{"compound": "KTa2RuTe3", "space_group": "Pm", "method": "r²SCAN", "current spin polarisation (positive for majority spin) [%]": 0.00, "lowest intraband plasma frequency over all polarization directions [eV]": 0.33, "highest plasma energy ħω_p calculated with r2SCAN [eV]": 2.65, "ρλ product [10⁻¹⁶ Ω m²]": 48.5, "ρ × λ (best axis) [10⁻¹⁶ Ω m²]": 17.8, "worst-axis ρλ product [10⁻¹⁶ Ω m²]": 782.0}